Calculated properties

Fe9PtNi2 [P4/mmm]
functional: PET-OMat-S (machine-learned potential)
formation enthalpy: 0.0 eV per atom